Simulation summary

With r2SCAN, we obtain for an In atom (bonded to 5 O; 2.99 Å from the defect) at interstitial H (charge -1; as H on metal; nearest metals Zn at 1.7 Å, Zn at 1.8 Å, Zn at 2.9 Å, In at 3.0 Å and Ga at 3.6 Å) in amorphous InGaZnO4 of low density (5.24 g/cm³) (remark: such values missed their lab check, which had only other elements; a learned potential made the glass; usually not the lowest form at this charge; includes a lasting rearrangement of the glass) a ¹¹⁵In nuclear quadrupole coupling constant (C_Q) of -396 MHz and an asymmetry parameter of the nuclear quadrupole interaction of 0.47.